{"formula": "a regular Si-Si bond with added Cl near the interface of SiO2 on Si0.75Ge0.25(001) strained to Si", "case": "1.6 Å into the Si0.75Ge0.25 from interface 1", "xc": "DFT-r2SCAN", "remark": "one site in one model; the passivant doesn't stay bonded at the defect; the defect moves or rebonds away from this site; its depth differs with its charge; the same calculation in HSE06 missed its lab check", "E(0/-1) − E_V, with E_V of Si0.75Ge0.25 [eV]": 0.20}
{"formula": "Zn on Si's site near the interface of pseudomorphic Si0.75Ge0.25 on Si(001)", "case": "2.0 Å into the Si from interface 1, at a site bonded to 4 Si", "xc": "TASK", "remark": "one site in one model; one charge is only metastable; a charge may be bound only by the small cell; the same calculation in HSE06 missed its lab check", "E(+1/0) − E_V, with E_V of Si0.75Ge0.25 [eV]": -0.27}